YGaGe (#156), neutral Ga antisite on the Ge site, 24-atom supercell, elemental reference states / r²SCAN / energy of formation -0.23 eV
ordered ZnP0.5As1.5 (#36) / HSE / theoretical Eg 0.86 eV